With Hartree-Fock, we obtain for Rb₄NaAgLi₂Te₄ (I-42m) (remark: doubtful: it includes the strain energy of another functional's geometry) a mixing enthalpy with respect to P-4m2 Rb₂NaLiTe₂ and P-4m2 Rb₂AgLiTe₂ of 0.789 meV/atom.